DFT results

r²SCAN+rVV10 gives amorphous Nb73Ge27 oxide (remark: a learned potential made the glass) a harmonic cV at 500 K of 0.585 J g⁻¹ K⁻¹ and a harmonic cV at 600 K of 0.607 J g⁻¹ K⁻¹.
r²SCAN+rVV10 predicts that a-Al0.63Si0.37O0.67N0.67 (remark: a learned potential made the glass; this method failed its lab check; its conductivities tend to be low) has an Allen-Feldman thermal conductivity at 300 K of 1.41 W/(m K) and a thermal diffusivity D at T = 300 K of 0.617 mm²/s.